DFT results

formula; system; theory; remark; quadrupole coupling C_Q of ⁶⁷Zn [MHz]
non-crystalline InGaZnO4 formed by cooling at 270 kelvin per picosecond; "Zn atom (bonded to 4 O; 2.92 Å from the defect) at an O vacancy (charge +2; the missing O was bonded to 1 In and 3 Zn; nearest metals Zn at 1.9 Å, Zn at 2.1 Å, In at 2.6 Å, Zn at 2.9 Å and Ga at 3.3 Å)"; HSE06 on r²SCAN geometries; "such values missed their lab check; a learned potential made the glass; includes a lasting rearrangement of the glass"; 21.7